Computed values

We ran PBEsol on cubic BiIrSc (F4̄3m) and found that its volume per atom is 22 Å³/atom. We ran HSE06 on FeCoNi4 (P3m1) and found that its electronic DOS in a window of about ±0.4 eV centered on the Fermi energy is 0.387 states/eV per atom, its spin polarization around the Fermi energy is -45.21 % and its max. atomic spin moment ms is 3.171 μ_B. We ran r²SCAN on a (110) slab of orthorhombic AgCa₂ (Pnma) (film 5.3 angstroms in thickness) (remark: doubtful) and found that its electronic DOS in a window of about ±0.2 eV centered on the Fermi energy is 0.706 states/eV per atom. We ran HSE06 on a (112̄0) slab of trigonal InSbSn (P3m1) (film 10.7 angstroms in thickness) (remark: doubtful: it includes the strain energy of another functional's geometry) and found that its E_surf is 0.4 J/m². We ran r²SCAN on substitutional Zn on the Ga site (ZnGa) in tetragonal GaNi₂O₄ (I4₁/amd) (1/4 substitution) and found that its substitution energy is 1.6 eV. We ran TM on substitutional Cl on the Te site (ClTe) in trigonal RhTe₂Y₆ (P31m) (1/6 substitution) (remark: doubtful: the cells may differ in a second way, such as a distortion that only some of them made, so their differences needn't come from the stated change) and found that its electronic DOS in a window of about ±0.4 eV centered on the Fermi energy is 0.976 states/eV per atom. We ran PBEsol+DMFT on a (112̄0) slab of rhombohedral CoFe₃Ni (R3m) (film 3.7 angstroms in thickness) (remark: not the ground state) and found that its largest screened d-shell local moment in the paramagnetic phase is 2.634 μ_B and its largest instantaneous d-shell moment m_inst is 2.824 μ_B. We ran PBEsol on a (112̄0) slab of rhombohedral CHfSZr (R3m) (film 8.4 angstroms in thickness) and found that its E_surf is 2.6 J/m². When a (110) slab of tetragonal CuMg₃Sc₄ (P4/mmm) (film 6.9 angstroms in thickness) is calculated with PBEsol, the workfunction is 3.5 eV. When a (100) film of FeRh2Ge (about 8 Å thick (on the ordered crystal's own axes), with Ru for the outermost Fe) is calculated with HSE06, the calculated energy band gap is 0.0 eV. We ran PBEsol on a (112̄0) slab of rhombohedral Al₂BaZn (R3̄m) (film 4.3 angstroms in thickness) and found that its workfunction is 3.5 eV. We ran rVV10 on monoclinic MoSe₈Ti₂Zr (C2/m) and found that its volume per atom is 23 Å³/atom.